cadmium(II) selenide (Pm-3m) | r²SCAN+rVV10 | volumetric mass density: 7.35 g/cm³ | signed distance to the hull of all other phases (positive above): 588 meV per atom | cohesive energy: 2.15 eV atom⁻¹ | density of states at the Fermi level: 0.74 per eV per atom [lab value: CdSe (P63mc): cohesive energy = 484 kJ/mol (heats of formation); CdSe (hexagonal, P63mc): density = 5.68 g/cm³ (single crystal, 293 K)]